Simulation summary

trivalent Ge center back-bonded to two Ge atoms and one O atom near the Ge(001)/GeO2 interface, 0.9 Å into the Ge from interface 1, total charge 0, reaction: among the atoms of Ge-Cl + H2O, a step that breaks Ge-Cl and O-H and forms Ge-O, Ge-Cl, Ge-O and O-H by RPBE (remark: one path at one site in one model; a more direct path may be much lower; may include a change elsewhere in the stack; more than one step, with one saddle converged; not checked against measurements) -> energy at the top of the reaction barrier, taking the isolated uncharged passivated site plus H2O in vacuum as zero 1.07 eV